Computed values

an adlayer of atomic O on Si-terminated NiSi2(111), 1.15 nm² cell by rev-vdW-DF2 (remark: not checked against measurements; the surface itself rearranges; at best metastable in rev-vdW-DF2; lies above a mixture of thinner and denser layers in rev-vdW-DF2; may be far too high, as forms that rebuild the surface were set aside) → adsorbate formation energy averaged over the layer, 12.2 nm⁻², with the chemical potential set by O2(g) -2.72 eV
gas-phase dissociative electron attachment e⁻ + GaMe(PH3) → Ga(PH3) + CH3⁻ by ωB97M-V//ωB97X-D3(BJ) (remark: not checked against measurements) → thermodynamic threshold energy at 0 K 2.57 eV
IrAl (Pm-3m), interstitial Cl, most stable site, Cl next to 2 Al and 2 Ir by r2SCAN (remark: the real crystal is probably full of vacancies, unlike this ideal one) → closest Cl-Al contact 2.08 Å, closest Cl-Ir contact 2.17 Å, distance from Cl to the nearest ideal Ir lattice site 1.67 Å
reaction SiN(C(CH3)(NCH(CH3)2))(CH(CH3)2)* → iPr-amd* + Si* on Ni-terminated δ-Ni2Si(100) (axes b < a < c), iPr-amd: N,N'-diisopropylacetamidinate by r2SCAN+rVV10//rev-vdW-DF2 (remark: not checked against measurements; the surface itself rearranges) → ΔE of reaction with adsorbates at infinite separation 0.26 eV